Calculated properties

Compound, Space group, Case, Theory, Result, measured
MgSiAsP, Cc, -, r2SCAN+rVV10, theoretical density 3.00 g/cm³; ΔE vs. competing phases 2 meV per atom; cohesive energy 3.77 eV per atom, -
orthorhombic BaCl2, Pnma, (111) surface, r2SCAN, γ_surf 0.31 J m⁻², -
orthorhombic SrLu2O4, Pnma, -, r2SCAN, theoretical density 8.56 g/cm³; ΔE vs. competing phases -26 meV per atom; cohesive energy 6.75 eV per atom, -
CrP2Se6, R3, -, r2SCAN+rVV10, computed bandgap energy 0.00 eV, -
BaCoSi2, Pmmn, -, r2SCAN, incompressibility 77 GPa, -
monoclinic Mg2Cd2TeSe3, C2, -, r2SCAN+rVV10, shear modulus G 15 GPa; Young's modulus 41 GPa, -
monoclinic SiTeS, P21/c, -, HSE06, computed minimum direct energy gap 2.89 eV; computed band gap with SOC 2.76 eV, -
tetragonal YPt5Ga2, I4/mmm, -, r2SCAN, E_form -0.88 eV per atom, -
hexagonal YV6Sn6, P6/mmm, -, r2SCAN+rVV10, computed bandgap energy 0.00 eV, -
triclinic Li2SbSe3, P-1, -, HSE06, computed bandgap energy 1.97 eV, -
orthorhombic La3ZnO6, Cmc21, -, r2SCAN, incompressibility 110 GPa, -
scheelite-type SrCrO4, -, -, r2SCAN+U, theoretical density 4.08 g/cm³; ΔE vs. competing phases 13 meV per atom, "SrCrO4 (monoclinic, P21/c): density = 3.9 g/cm³ (288 K)"